Calculated properties

Formula	System	Functional	Remark	IR intensity per cell from the dynamic dipole normal to the surface [km/mol]
α-cristobalite SiO2(101) surface with 4.9 single silanol groups per nm²	band of the bend of OH bonded to Si (mixed with the Si-O stretch of OH bonded to Si; one mode per cell) at the reacting site after the step O-HfBr3* + H2S → O-HfBr2(SH)* + HBr (earlier: HfBr4 binds at O-H and loses Br as HBr), A_cell = 1.6 nm²	HSE06-D3(BJ)	not checked against measurements; the product may have lower forms	12